First-principles data

CdHg3Mg4S2Se6 (Cm, no. 8) was studied in DFT-r2SCAN, where its hole mass (harmonic mean over directions) equals 0.273 m_e.
Within MVS, C2H12Tl2N2 (P21/c, no. 14) is found to have a hole mass (harmonic mean over directions) of 1.863 m_e.
Within vdW-DF2, Mg2CdZnSe4 (I-42m, no. 121) is found to have a hole mass (harmonic mean over directions) of 0.320 m_e.
Hf2TeOH2Br2 (Pm, no. 6) was studied in MGGAC (remark: doubtful), where its hole mass (harmonic mean over directions) equals 0.960 m_e.